Calculated properties

formula & space group & functional & remark & mixing energy relative to LaInO3 and LaScO3 in the Pnma structure [meV/atom] \\
\hline
In3La4O12Sc & P-1 & DFT-PBE & doubtful: it includes the strain energy of another functional's geometry & 0.811 \\